Computed values

formula & symmetry & system & functional & remark & net p spin on the atom (in its PAW sphere) [electrons] \\
\hline
HfZrO$_{4}$ (hafnium zirconate) & No. 7 & (La$_\text{Hf}$ + H$_\text{i}$) complex, polar orthorhombic phase, Hf and Zr in alternate (001) planes, charge -1, spin 1/2, about C1 symmetry, nucleus: O with 2 Zr at 2.11 to 2.30 Å and 2 Hf at 2.13 to 2.20 Å, 2.3 Å from the atom with the most spin & HSE06 hybrid DFT & this charge is never the stable one & 0.009 \\